Calculated properties

tetragonal BaTe2 (112) with a tetragonal La2O2Te (101) overlayer / r²SCAN+rVV10 with HSE06 band edges / valence-band edge of La2O2Te above that of BaTe2: -0.65 eV / conduction-band edge of La2O2Te above that of BaTe2: 0.89 eV
Pca21 Bi2MoO6(110) on Pnma Cs2S(001) / r²SCAN+rVV10 with HSE06 band edges / valence-band edge of Bi2MoO6 above that of Cs2S: -1.45 eV / conduction-band edge of Bi2MoO6 above that of Cs2S: -1.62 eV
γ-Bi2MoO6 (110) with an orthorhombic Sr2Sn (001) overlayer / r²SCAN+rVV10 with HSE06 band edges / valence-band edge of Sr2Sn above that of Bi2MoO6: 3.17 eV / conduction-band edge of Sr2Sn above that of Bi2MoO6: 0.65 eV
R3m BaTiO3(11-20) on I-42d AgGaS2(101) / r²SCAN+rVV10 with HSE06 band edges / valence-band edge of BaTiO3 above that of AgGaS2: -1.60 eV / conduction-band edge of BaTiO3 above that of AgGaS2: -0.20 eV
tetragonal Si3Ge (112) [diamond structure (110)] with a cubic CuCl (110) overlayer / HSE06 (remark: this method missed its lab check) / valence-band edge of CuCl above that of Si3Ge: -0.95 eV / conduction-band edge of CuCl above that of Si3Ge: 0.57 eV
hexagonal AlN (0001)A with a SiC (111)B [F-43m] overlayer / r²SCAN+rVV10 with dielectric-dependent hybrid r²SCAN band edges (remark: this method missed its lab check) / valence-band edge of SiC above that of AlN: 1.48 eV / conduction-band edge of SiC above that of AlN: -2.62 eV; vs measured: the interface of AlN with SiC: valence band offset 1.4 eV (in size, (0001) face); the interface of SiC with AlN: conduction band offset 1.7 eV (AlN's edge is the higher, SiC is the 4H polytype)
I-42d ZnSnSb2(110) on P-4m2 InGaSb2(100) [zincblende (110)] / HSE06 (remark: not checked against measurements) / valence-band edge of ZnSnSb2 above that of InGaSb2: 0.00 eV / conduction-band edge of ZnSnSb2 above that of InGaSb2: 0.25 eV
I-42d ZnSiAs2(110) on Fd-3m Si(110) / r²SCAN+rVV10 with HSE06 band edges (remark: not checked against measurements) / valence-band edge of ZnSiAs2 above that of Si: -0.09 eV / conduction-band edge of ZnSiAs2 above that of Si: 0.49 eV